| Crystal | System | Functional | Remark | Result |
|---|---|---|---|---|
| amorphous Ga-Zn oxide (Ga:Zn = 2:1) | Ga atom (bonded to 4 O; 3.48 Å from the defect) at interstitial H (charge -1; as H on metal; nearest metals Zn at 1.7 Å, Ga at 1.7 Å, Ga at 2.8 Å, Ga at 3.0 Å and Ga at 3.4 Å) | LAK on r2SCAN geometries | such values missed their lab check; a learned potential made the glass; usually not the lowest form at this charge | ⁷¹Ga quadrupole coupling constant (C_Q) -17.3 MHz |
| amorphous Ga2O3 (a-Ga2O3) | Ga atom (bonded to 4 O; 3.71 Å from the defect) at an O vacancy holding one H (charge -1; as H on metal; the missing O was bonded to 3 Ga; nearest metals Ga at 1.7 Å, Ga at 1.9 Å, Ga at 2.1 Å, Ga at 3.1 Å and Ga at 3.3 Å) | r2SCAN | such values missed their lab check; a learned potential made the glass; metals trap two of the electrons; includes a lasting rearrangement of the glass | ⁷¹Ga quadrupole coupling constant (C_Q) -15.2 MHz; asymmetry parameter η of the electric field gradient tensor 0.27 |
| amorphous In-Ga oxide (In:Ga = 2:1) | Ga atom (bonded to 5 O; 3.47 Å from the defect) at an O vacancy (charge 0; the missing O was bonded to 2 In and 1 Ga; nearest metals Ga at 1.6 Å, In at 2.0 Å, In at 2.6 Å, In at 3.1 Å and In at 3.4 Å) | LAK on r2SCAN geometries | such values missed their lab check; a learned potential made the glass | ⁷¹Ga quadrupole coupling constant (C_Q) -10.1 MHz |
| amorphous In-Ga-Zn-O (In:Ga:Zn = 1:4:1) | Ga atom (bonded to 3 O and 1 H; to 4 O without the defect; 1.80 Å from the defect) at an O vacancy holding one H (charge +1; as H on metal; the missing O was bonded to 2 Ga and 1 Zn; nearest metals Ga at 1.9 Å, Ga at 1.9 Å, Zn at 2.3 Å, Zn at 3.6 Å and Zn at 3.7 Å) | HSE06 on r2SCAN geometries | such values missed their lab check; a learned potential made the glass | ⁷¹Ga quadrupole coupling constant (C_Q) -29.0 MHz |
| Ga-Zn-O in the amorphous phase (Ga:Zn at. ratio 5:1) | Ga atom (bonded to 4 O at 1.82 to 1.87 Å) (the lower in coupling of 2 such), defect-free quenched configuration #5 | r2SCAN | such values missed their lab check; a learned potential made the glass | ⁷¹Ga quadrupole coupling constant (C_Q) 10.3 MHz; asymmetry parameter η of the electric field gradient tensor 0.45 |
| amorphous InGaZnO4 | Ga atom (bonded to 4 O; 3.51 Å from the defect) at an O vacancy (charge +2; the missing O was bonded to 4 Zn; nearest metals Zn at 2.3 Å, Zn at 2.4 Å, Zn at 2.4 Å, Zn at 3.3 Å and Zn at 3.4 Å) | LAK on r2SCAN geometries | such values missed their lab check; a learned potential made the glass | ⁷¹Ga quadrupole coupling constant (C_Q) 10.7 MHz |
| amorphous In-Ga oxide (In:Ga = 1:2) | Ga atom (bonded to 5 O; 3.47 Å from the defect) at interstitial H (charge -1; as H on metal; nearest metals In at 1.8 Å, In at 1.9 Å, Ga at 2.6 Å, Ga at 3.0 Å and Ga at 3.1 Å) | LAK on r2SCAN geometries | such values missed their lab check; a learned potential made the glass; usually not the lowest form at this charge; includes a lasting rearrangement of the glass | ⁷¹Ga quadrupole coupling constant (C_Q) 11.5 MHz |
| amorphous In-Ga-Zn-O (In:Ga:Zn = 2:3:1) | Ga atom (bonded to 5 O at 1.84 to 2.06 Å), defect-free quenched configuration #6 | r2SCAN | such values missed their lab check; a learned potential made the glass | ⁷¹Ga quadrupole coupling constant (C_Q) -17.6 MHz; asymmetry parameter η of the electric field gradient tensor 0.49 |